reaction Mo(N(CH3)2)4* + H* → Mo(N(CH3)2)3* + HN(CH3)2* on Mo(110) precovered with 4.6 H per nm², 1.75 nm² cell by rev-vdW-DF2 (remark: this method missed its lab check on clean surfaces' barriers) → activation energy E_a (reference: reactants adsorbed separately) 1.27 eV
reaction Ru(hfac)2(CO)2* + H* → Ru(hfac)(CO)2* + Hhfac* on Ru(0001), Hhfac: hexafluoroacetylacetone (enol), hfac: hexafluoroacetylacetonate by r²SCAN+rVV10//rev-vdW-DF2 (remark: the same calculation in rev-vdW-DF2 missed its lab check; only an estimate, as no saddle converged) → activation energy E_a (reference: reactants adsorbed separately) 2.10 eV
conversion of surface-bound Al(CH3)3Cl and Rh(PF3)2 into surface-bound Rh(CH3)(PF3)2 and Al(CH3)2Cl on Rh(111) by RPBE//rev-vdW-DF2 (remark: a pose with a barely broken bond is lower; a lower path, on which other bonds change too, may exist; only an estimate, as no saddle converged) → activation energy E_a (reference: reactants adsorbed separately) 1.08 eV
reaction Ir(hfac)* + O* → Ir* + CF3C(O)2CHC(CF3)O* on Ir(111), hfac: hexafluoroacetylacetonate by r²SCAN+rVV10//rev-vdW-DF2 (remark: the same calculation in rev-vdW-DF2 missed its lab check; the saddle is only one stage's, and another may be higher; DFT didn't follow the whole path) → activation energy E_a (reference: reactants adsorbed separately) 2.01 eV